[ωB97M-V/SMD//B3LYP-D4 with no outer waters] [Ge(C₂H₄NO₂)₂(OH)₄]²⁻ in aqueous solution, octahedral, singlet, ligand bound by 2 amine N; ligand, in any protonation state: glycinate: minimum Wiberg bond index between Ge and the ligand's amino N = 0.39, max. Wiberg bond order Ge···N (ligand amine) = 0.45, min. Ge–O(hydroxo) Wiberg bond order (WBO) = 0.58, max Wiberg BO for Ge–hydroxo bonds = 0.61